Calculated properties

* Al<sub>4</sub>Bi<sub>3</sub>Sb [No. 107]: HSE (remark: doubtful: it relaxed to a cell whose proportions differ from the given one's by over 8%; without LO-TO splitting) highest zone-center phonon 335 cm-1
* YSc<sub>2</sub>GaN<sub>4</sub> [No. 47]: PET-OMat-S (machine-learned potential) volume 12.0 Å³/atom
* Pt<sub>5</sub>Au [No. 123]: DFT-LDA formation energy 0.02 eV/atom
* Li<sub>2</sub>MgZrSeS<sub>3</sub> [No. 6]: TASK electron effective mass 0.47 m_e
* ZrSnPtS<sub>6</sub> [No. 156], -0.5% (0001) biaxial strain: HSE06+D3 lattice constant a 3.587 Å, lattice constant c 17.38 Å, density 5.124 g/cm³, mean distance to the nearest neighbour 2.488 Å, shortest distance from Sn to its first shell of neighbours 2.540 Å, longest distance from Sn to its first shell of neighbours 2.541 Å
* Mn2As2O7 [C2/m], spins ferromagnetic: HSE magnetic moment 0.91 μB/atom
* Ge4SiC [P3m1], -1% biaxial strain in the (0001) plane: r²SCAN volume 18.2 Å³/atom
* SrLaZn2Si2 [P-3m1], +2.25% biaxial strain in the (0001) plane: LAK density of states within about 0.2 eV of the Fermi level 0.365 states/eV per atom
* Cs<sub>2</sub>SnCl<sub>4</sub>I<sub>2</sub> [No. 139]: HSE calculated band gap 2.60 eV
* C4H12Cl2PtS2 [P21/c]: HSE06+D3 calculated band gap 4.02 eV
* Cd<sub>2</sub>Sn<sub>2</sub>STe<sub>3</sub> [No. 99], at the lattice parameters of Pb<sub>2</sub>Sn<sub>2</sub>STe<sub>3</sub>: GGA-PBEsol reflectance at 589 nm 54.92 %, refractive index at 589 nm 4.043, refractive index at 193 nm 1.251, extinction coefficient at 193 nm 1.701
* Nb2Mo3N5 [P-6m2]: r²SCAN volume 10.4 Å³/atom
* Sc<sub>6</sub>SnGeS<sub>4</sub> [No. 12]: r²SCAN volume 19.5 Å³/atom
* Sr<sub>5</sub>Pt<sub>2</sub>Sn [No. 140]: SevenNet-l3i5 (machine-learned potential) bulk modulus 30 GPa
* C<sub>17</sub>H<sub>15</sub>NO<sub>4</sub> [No. 1]: DSH calculated smallest direct gap 5.106 eV
* fluorine (F) [No. 87], 4 GPa: rev-vdW-DF2 hole mass (harmonic mean over directions) 3.938 m_e
* CeNi<sub>2</sub>Si<sub>2</sub> [No. 139]: MS2 calculated band gap 0.00 eV [experiment: band gap = 0 eV (a metal, no gap)]
* Ga<sub>4</sub>AlAsSb<sub>4</sub> [No. 44]: PET-OMat-S (machine-learned potential) (remark: without LO-TO splitting) highest zone-center phonon 328 cm-1
* Zr4In2AlGa [Cmmm], +2% biaxial strain in the (001) plane: HSE volume 21.0 Å³/atom
* Cr<sub>4</sub>NbGa<sub>3</sub> [No. 139]: PET-OMat-S (machine-learned potential) volume 14.3 Å³/atom
* carbon diselenide (CSe<sub>2</sub>) [No. 60]: DFT-LDA hole mass (harmonic mean over directions) 0.543 m_e
* Ga<sub>2</sub>Al<sub>3</sub>As<sub>4</sub>Sb [No. 44]: TASK hole mass (harmonic mean over directions) 0.251 m_e
* VAu<sub>3</sub> [No. 221], FM configuration: HSE magnetic moment 0.77 μB/atom
* Zn<sub>2</sub>CrO<sub>4</sub> [No. 15]: N12 magnetic moment 0.29 μB/atom
* Mo<sub>3</sub>WTe<sub>2</sub>S<sub>2</sub>Se<sub>4</sub> [No. 6]: r2SCAN+rVV10 formation energy -0.64 eV/atom
* CrTiSiC3 [P3m1], on the lattice of WTiSiC3: PBEsol+DMFT calculated band gap 0.00 eV
* niobium monoselenide (NbSe) [No. 194], at the lattice parameters of NbS: PET-OMAD-S (machine-learned potential) elastic constant C44 284.7 GPa, Poisson's ratio (Hill average) 0.318, longitudinal speed of sound in a polycrystal 6.742 km/s, transverse speed of sound in a polycrystal 3.480 km/s, elastic Debye temperature 468.9 K
* C2H10N2OSe3W [P21/c]: DFT-LDA (remark: doubtful: it includes the strain energy of another functional's geometry) formation energy -0.50 eV/atom
* WMo<sub>2</sub>S<sub>2</sub>Se<sub>2</sub>Te<sub>2</sub> [No. 156], -1% (0001) biaxial strain: r2SCAN+D3(BJ) strain normal to the (0001) plane 0.365 %
* LaAuZnSb<sub>2</sub> [No. 156]: GGA-PBEsol formation energy -0.57 eV/atom
* CaBeSe<sub>2</sub> [No. 122]: PET-OMat-S (machine-learned potential) (remark: without LO-TO splitting) highest zone-center phonon 487 cm-1
* ZnInPO [Pmc21]: DFT-LDA calculated band gap 0.00 eV